Simulation summary

formula & symmetry & case & functional & result \\
\hline
YPt$_2$O$_6$ & P$\bar{3}$1m, #162 & - & r2SCAN & Y-4d N(E$_F$) per eV per Y atom 0.054; Pt-5d N(E$_F$) per eV per Pt atom 0.95; O-2p N(E$_F$) per eV per O atom 0.51 \\
NiRu$_2$Al$_3$ & Cmmm, #65 & 99Ru Mössbauer parameters & r2SCAN & δ$_{IS}$ (Ru, rel. to Ru metal) -0.41 mm/s; Ru Mössbauer quadrupole coupling constant e²qQ -0.13 mm/s; EFG V$_{zz}$ (Ru) -1.71 ×10²¹ V/m²; electric field gradient asymmetry η at the ruthenium nucleus 0.13 \\
Y$_2$MgSe & R$\bar{3}$m, #166 & - & r²SCAN+rVV10 & EFG V$_{zz}$ (Y) 3.02 ×10²¹ V/m²; electric field gradient asymmetry η at the yttrium nucleus 0.00; EFG V$_{zz}$ (Mg) -1.85 ×10²¹ V/m²; electric field gradient asymmetry η at the magnesium nucleus 0.00; unsigned quadrupole coupling constant (QCC) of Mg 8.88 MHz; highest ν$_{NQR}$(Mg) 2.67 MHz \\
Ca$_2$Pt$_7$Al$_{12}$ & P$\bar{6}$, #174 & - & r2SCAN & formation energy from the elements -1.01 eV per atom \\
Cs$_3$Ac$_2$ScS$_6$ & C2/m, #12 & - & r²SCAN+rVV10 & Sc–S nearest-neighbor distance 2.68 Å; Ac–S nearest-neighbor distance 2.98 Å; Cs–S nearest-neighbor distance 3.44 Å \\
Sc$_3$ZrCo$_4$ & P4/mmm, #123 & - & r2SCAN & formation energy from the elements -0.33 eV per atom \\
Y$_3$Cu$_4$Ge$_2$Si$_2$ & Immm, #71 & - & r2SCAN & V/N 17.2 Å3/atom \\
Rb$_4$Y$_3$PuO$_8$ & R$\bar{3}$m, #166 & - & r²SCAN+U & Y–O nearest-neighbor distance 2.31 Å; Pu–O nearest-neighbor distance 2.38 Å; Rb–O nearest-neighbor distance 2.89 Å \\